{"compound": "hexagonal Ti2Nb3Ge3", "space_group": "P63/mcm, no. 193", "system": "Mo replacing Ti, 1-in-8 replacement", "method": "DFT-PBEsol", "substitution energy [eV]": 0.72}
{"compound": "Co4N", "space_group": "Pm-3m", "system": "Fe substituting for Co (12-fold site), 1 in 32", "method": "AM05", "DOS within ~0.4 eV of E_F [states/eV per atom]": 1.217, "degree of spin polarisation around E_F [%]": -71.87, "cell spin magnetic moment [μB]": 51.13, "largest local spin magnetic moment μ_spin [μB]": 3.005}
{"compound": "tetragonal Ti2NbMo5", "space_group": "I4/mmm, no. 139", "system": "neutral Mo antisite on the Nb site, relative to the pure elements, supercell of 32 atoms", "method": "PET-OMat-S (machine-learned potential)", "defect formation energy [eV]": -0.16}
{"compound": "monoclinic CdZnSiO4", "space_group": "Cm, no. 8", "system": "neutral Zn vacancy (6-fold site), relative to the pure elements, supercell of 28 atoms", "method": "DFT-PBEsol", "defect formation energy [eV]": 4.83}